{"compound": "orthorhombic Si2N2O", "space_group": "Cmc21", "system": "Ni-on-Si substitution (Ni_Si), charge +1, spin 5/2, about C1 symmetry, nucleus: Ni with 1 O at 1.75 Å and 3 N at 1.85 to 1.89 Å, part of the defect and with the most spin", "method": "r2SCAN on HSE06 geometries", "remark": "transition-metal guests' couplings missed their lab check; the orbital term is left out, and may be large", "axial nickel-61 hyperfine coupling constant b (convention A∥ = a + 2b) [MHz]": -3.79}